Simulation summary

| crystal | space group | system | theory | calculated band gap with SOC (negative for band overlap) [eV] |
|---|---|---|---|---|
| tetragonal Cd$_2$SiTe$_4$ | I$\bar{4}$2m | temperature: 300, doping: 20 | r²SCAN's bands with HSE06's correction to the gap (with spin-orbit coupling) | 2.18 |